calcium rhodium boride (Ca2Rh6B) (Fm-3m, No. 225), (111) surface plane, 18.7 Å film; r2SCAN+rVV10; DOS near EF (about ±0.2 eV): 0.696 states/eV per atom
Ta-Au-Al compound Ta2AuAl (P4/mmm, No. 123), (110) surface plane, 8.1 Å film; GGA-PBEsol; DOS near EF (about ±0.2 eV): 0.593 states/eV per atom
SrCu2Sn (P63/mmc), (10-10) surface, 7.6 Å film; DFT-LDA (remark: doubtful); DOS near EF (about ±0.2 eV): 0.608 states/eV per atom
La5YIn6 (Immm), (010) surface, 7.7 Å film; HSE06 hybrid DFT; DOS near EF (about ±0.2 eV): 0.560 states/eV per atom
Mo-Pt-Cu compound MoPt2Cu (P4/mmm, No. 123), (110) surface plane, 3.9 Å film; HISS (remark: doubtful); DOS near EF (about ±0.2 eV): 0.611 states/eV per atom
nickel silver silicide (Ni2AgSi), (110)-oriented film, about 8 Å thick (on the ordered crystal's own axes); r2SCAN meta-GGA; DOS near EF (about ±0.2 eV): 0.460 states/eV per atom
Rh-Cu compound RhCu3 (I4/mmm, No. 139), (100) surface plane, 7.3 Å film; r2SCAN+SOC; DOS near EF (about ±0.2 eV): 0.724 states/eV per atom
Hf-Nb-Ag compound HfNbAg (P4/nmm, No. 129), (100) surface plane, 5.1 Å film; r2SCAN+SOC; DOS near EF (about ±0.2 eV): 0.879 states/eV per atom
Pd-Ag compound Pd4Ag (Immm, No. 71), (001) surface plane, 13.8 Å film; r2SCAN meta-GGA; DOS near EF (about ±0.2 eV): 1.658 states/eV per atom
Ba-Sr-Mg compound Ba5Sr4Mg (P4/mmm, No. 123); HSE06 hybrid DFT; DOS near EF (about ±0.2 eV): 0.984 states/eV per atom
Ca-Co-Ni-Ga compound CaCoNi2Ga4 (R-3m, No. 166), (11-20) surface plane, 10.0 Å film; HSE12s; DOS near EF (about ±0.2 eV): 0.461 states/eV per atom
Fe-Co-Ni compound Fe2Co3Ni4 (C2/m, No. 12), (001) surface plane, 10.5 Å film; HISS (remark: doubtful: the run may have ended in a false, metastable or unconverged electronic or spin state); DOS near EF (about ±0.2 eV): 0.213 states/eV per atom; spin polarization near the Fermi level: 22.37 %; largest on-site spin moment: 3.322 Bohr magnetons